We ran r2SCAN+rVV10 on Cs2Sc2PaS6 [C2/m] and found that its mean Bader basin volume (Cs) is 36.4 Å³, its mean Bader basin volume (Sc) is 10.3 Å³, its mean Bader basin volume (Pa) is 19.9 Å³ and its mean Bader basin volume (S) is 31.7 Å³.
When Ti2VB2 [Immm, #71] is calculated with r2SCAN, the mean Bader basin volume (Ti) is 9.9 Å³, the mean Bader basin volume (V) is 12.2 Å³ and the mean Bader basin volume (B) is 12.1 Å³.
We ran r2SCAN on TiPdZn [Ama2, #40] and found that its mean Bader basin volume (Ti) is 10.8 Å³, its mean Bader basin volume (Pd) is 19.3 Å³ and its mean Bader basin volume (Zn) is 14.5 Å³.
When Sc2VCo3 [R-3m] is calculated with r2SCAN, the mean Bader basin volume (Sc) is 10.6 Å³, the mean Bader basin volume (V) is 12.3 Å³ and the mean Bader basin volume (Co) is 16.4 Å³.
When Ti2PdZn [I4/mmm, #139] is calculated with r2SCAN, the mean Bader basin volume (Ti) is 11.6 Å³, the mean Bader basin volume (Pd) is 21.9 Å³ and the mean Bader basin volume (Zn) is 16.6 Å³.
When Ta5VSn2 [P-4m2, #115] is calculated with r2SCAN, the mean Bader basin volume (Ta) is 17.8 Å³, the mean Bader basin volume (V) is 12.9 Å³ and the mean Bader basin volume (Sn) is 21.6 Å³.
When Ba2Au3Zn2 [Cmcm, #63] is calculated with r2SCAN, the mean Bader basin volume (Ba) is 26.1 Å³, the mean Bader basin volume (Au) is 30.2 Å³ and the mean Bader basin volume (Zn) is 18.3 Å³.
When AgPd(SO4)2 [P-1, #2] is calculated with r2SCAN, the mean Bader basin volume (Ag) is 19.1 Å³, the mean Bader basin volume (Pd) is 12.4 Å³, the mean Bader basin volume (S) is 3.5 Å³ and the mean Bader basin volume (O) is 13.1 Å³.
We ran r2SCAN+U+rVV10 on CsCd2MnBr8 [P-1, #2] and found that its mean Bader basin volume (Cs) is 40.5 Å³, its mean Bader basin volume (Cd) is 18.6 Å³, its mean Bader basin volume (Mn) is 10.8 Å³ and its mean Bader basin volume (Br) is 36.0 Å³.
We ran r2SCAN on Sc2CrMn3 [C2, #5] and found that its mean Bader basin volume (Sc) is 12.6 Å³, its mean Bader basin volume (Cr) is 19.5 Å³ and its mean Bader basin volume (Mn) is 20.3 Å³.
When RbGeIBr2 [P2_1/m, #11] is calculated with r2SCAN+rVV10, the mean Bader basin volume (Rb) is 28.5 Å³, the mean Bader basin volume (Ge) is 23.3 Å³, the mean Bader basin volume (I) is 49.5 Å³ and the mean Bader basin volume (Br) is 38.7 Å³.
We ran r2SCAN on RhRuTaO6 [P4_2nm, #102] and found that its mean Bader basin volume (Rh) is 11.5 Å³, its mean Bader basin volume (Ru) is 10.8 Å³, its mean Bader basin volume (Ta) is 9.1 Å³ and its mean Bader basin volume (O) is 11.2 Å³.
When Cr3Ni12In [P4/mmm, #123] is calculated with r2SCAN, the mean Bader basin volume (Cr) is 9.8 Å³, the mean Bader basin volume (Ni) is 11.6 Å³ and the mean Bader basin volume (In) is 13.8 Å³.
When Sb4S5Cl2 [Pnma, #62] is calculated with r2SCAN+rVV10, the mean Bader basin volume (Sb) is 23.8 Å³, the mean Bader basin volume (S) is 27.2 Å³ and the mean Bader basin volume (Cl) is 26.8 Å³.
When C17H15N5O2 [P1] is calculated with r2SCAN+rVV10, the mean Bader basin volume (C) is 9.8 Å³, the mean Bader basin volume (H) is 5.8 Å³, the mean Bader basin volume (O) is 13.8 Å³ and the mean Bader basin volume (N) is 14.0 Å³.
We ran r2SCAN on In5Se [P4/mmm, #123] and found that its mean Bader basin volume (In) is 26.2 Å³ and its mean Bader basin volume (Se) is 26.3 Å³.
When Hf4Fe3Ru [P4/mmm, #123] is calculated with r2SCAN, the mean Bader basin volume (Hf) is 13.6 Å³, the mean Bader basin volume (Fe) is 17.1 Å³ and the mean Bader basin volume (Ru) is 20.6 Å³.
We ran r2SCAN on ZrAlB4 [P6/mmm, #191] and found that its mean Bader basin volume (Zr) is 12.3 Å³, its mean Bader basin volume (Al) is 4.2 Å³ and its mean Bader basin volume (B) is 10.0 Å³.
When PdSeBr2 [P-1, #2] is calculated with r2SCAN+rVV10, the mean Bader basin volume (Pd) is 17.8 Å³, the mean Bader basin volume (Se) is 21.8 Å³ and the mean Bader basin volume (Br) is 31.0 Å³.
We ran r2SCAN on Fe3Al2Si4 [Cmcm, #63] and found that its mean Bader basin volume (Fe) is 14.3 Å³, its mean Bader basin volume (Al) is 5.8 Å³ and its mean Bader basin volume (Si) is 13.8 Å³.
We ran r2SCAN+U on Li2AgPuCl8 [P-1, #2] and found that its mean Bader basin volume (Li) is 3.9 Å³, its mean Bader basin volume (Ag) is 17.5 Å³, its mean Bader basin volume (Pu) is 17.9 Å³ and its mean Bader basin volume (Cl) is 32.4 Å³.
When Y8ZnP3Te4 [R-3m, #166] is calculated with r2SCAN+rVV10, the mean Bader basin volume (Y) is 16.3 Å³, the mean Bader basin volume (Zn) is 32.3 Å³, the mean Bader basin volume (P) is 32.0 Å³ and the mean Bader basin volume (Te) is 39.3 Å³.
We ran r2SCAN+U on Co2Fe3Ti(PO4)6 [R3, #146] and found that its mean Bader basin volume (Co) is 9.8 Å³, its mean Bader basin volume (Fe) is 7.5 Å³, its mean Bader basin volume (Ti) is 6.7 Å³, its mean Bader basin volume (P) is 2.8 Å³ and its mean Bader basin volume (O) is 15.0 Å³.
We ran r2SCAN on TiIrPtZn [I-4m2, #119] and found that its mean Bader basin volume (Ti) is 8.7 Å³, its mean Bader basin volume (Ir) is 19.2 Å³, its mean Bader basin volume (Pt) is 19.0 Å³ and its mean Bader basin volume (Zn) is 10.6 Å³.